First-principles data

Compound  Case  Functional  Remark  Lu substitution energy, bixbyite-structure Lu2O3 consumed and monoclinic HfO2 produced [eV per Lu]  Change in vacuum-level offset upon doping (face nearer the dopants minus far face) [eV]
slab model of the orthorhombic Pca21 HfO2 (100) surface (free-standing, 6 cation layers)  polar axis c, 1×2 cell, bare, doped with 2 Lu for Hf and 1 O vacancy per 51 Å² cell, dopants in the second cation layer  r2SCAN on r2SCAN+rVV10 geometries  not checked against measurements  0.488  -0.42